Computed values

Within ωB97X-D3(BJ), gaseous WF2Cl3⁻ (triplet, anion of: trichlorodifluorotungsten) is found to have a minimum stockholder (Hirshfeld) spin population at an individual Cl atom of 0.07 and a highest Hirshfeld-partitioned spin population at a single Cl center of 0.11.